Computed values

r²SCAN gives Sc2GeSnO7 [Cm, no. 8] a conduction-band effective mass of 0.52 m_0. optB88-vdW gives GeF4 [I4/mmm] (at 2 GPa) a conduction-band effective mass of 0.63 m_0. PBEsol predicts that Y2GeSiO7 [Cm] has a conduction-band effective mass of 0.47 m_0. LDA predicts that CaZn3O4 [Amm2] has a conduction-band effective mass of 0.24 m_0. PW91 gives Lu2FeLaO6 [Amm2, no. 38] (remark: doubtful) a conduction-band effective mass of 4.36 m_0. LDA predicts that ScInN2 [P3m1, no. 156] has a conduction-band effective mass of 0.21 m_0. r²SCAN gives rock-salt SrS [Fm-3m] (at 3 GPa) a conduction-band effective mass of 0.40 m_0. optB88-vdW predicts that HfSiC2 [P3m1, no. 156] has a conduction-band effective mass of 0.61 m_0. PBEsol predicts that AlInSc2N4 [P2/m, no. 10] (+5.4% [100]/[010] shear strain) (remark: doubtful) has a conduction-band effective mass of 0.53 m_0. rev-vdW-DF2 predicts that MoW3Te8 [Pmm2, no. 25] ((010) in-plane biaxial strain of +1.5%) (remark: doubtful) has a conduction-band effective mass of 1.11 m_0. r2SCAN+D3(BJ) gives MoWS4 [Cm, no. 8] ((100) in-plane biaxial strain of -2.4%) (remark: doubtful) a conduction-band effective mass of 0.53 m_0. SCAN predicts that AlGa2PAs2 [P3m1, no. 156] ((11-20) in-plane biaxial strain of +1.5%) has a conduction-band effective mass of 0.07 m_0. PBE+D3(BJ) predicts that Mo3WS8 [Pmm2, no. 25] ((010) in-plane biaxial strain of -1%) (remark: doubtful) has a conduction-band effective mass of 0.66 m_0. PBE predicts that InBN2 [R3m] has a conduction-band effective mass of 0.15 m_0. PBE predicts that TiSi2O6 [C2, no. 5] ((001) in-plane biaxial strain of +0.75%) (remark: doubtful) has a conduction-band effective mass of 4.67 m_0. WC predicts that a two-dimensional (2D) nanosheet of BiSb5Te9 (uniaxial Δa/a_0 = +0.5%, with a the shortest lattice vector) has a conduction-band effective mass of 0.09 m_0. PBEsol predicts that Cd3SSe2 [R3, no. 146] has a conduction-band effective mass of 0.07 m_0. rSCAN predicts that ZrHf3O8 [P-43m, no. 215] has a conduction-band effective mass of 1.08 m_0. PBE gives LuYLa2O6 [P3m1, no. 156] a conduction-band effective mass of 1.09 m_0. r²SCAN gives Ga4SnSe7 [Pc, no. 7] (-0.5% axial strain in the [001] direction) a conduction-band effective mass of 0.28 m_0. r²SCAN predicts that SnGe4SeTe4 [Cm, no. 8] ((010) in-plane biaxial strain of +1%) (remark: doubtful) has a conduction-band effective mass of 0.24 m_0. LDA predicts that MoW3Se4Te4 [Cm, no. 8] (remark: doubtful) has a conduction-band effective mass of 0.46 m_0. PBEsol+D3 predicts that Zn2SSe [P3m1, no. 156] ((0001) in-plane biaxial strain of +0.75%) has a conduction-band effective mass of 0.14 m_0. GFN1-xTB (tight binding) gives 14H-silicon carbide [P3m1, no. 156] ((0001) in-plane biaxial strain of +1.6%, no out-of-plane cell relaxation) a conduction-band effective mass of 0.65 m_0. When unstrained SiC (α, wurtzite, P63mc) is measured, the electron mass is 0.6 m_e. PBE gives galena (lead sulfide) [Fm-3m, no. 225] (at 1 GPa) a conduction-band effective mass of 0.15 m_0. As measured, PbS (halite, Fm-3m) at ambient pressure has an electron mass of 0.16 m_e. rev-vdW-DF2 gives boron nitride [Fmm2, no. 42] (ε = +2.4% along [100], all other strain components zero) a conduction-band effective mass of 0.49 m_0. rVV10 predicts that WMoS2Se2 [Cm] (+1.2% uniaxial strain along [001]) (remark: doubtful) has a conduction-band effective mass of 0.59 m_0. GFN1-xTB (tight binding) predicts that brookite (titanium dioxide) (-3% axial strain in the [001] direction) (remark: doubtful) has a conduction-band effective mass of 2.81 m_0. When unstrained TiO2 (anatase, I41/amd) is measured, the electron mass is 1 m_e (single crystal). WC gives KNbO3 [Pm-3m] (on the lattice of RbNbO3) a conduction-band effective mass of 0.38 m_0. GLLB-SC predicts that BiCdSrF [P4/nmm, no. 129] has a conduction-band effective mass of 0.19 m_0. r²SCAN predicts that TiHfBa2O6 [Fm-3m, no. 225] has a conduction-band effective mass of 0.68 m_0. LDA gives Sn2Ba3O7 [I4/mmm, no. 139] a conduction-band effective mass of 0.36 m_0.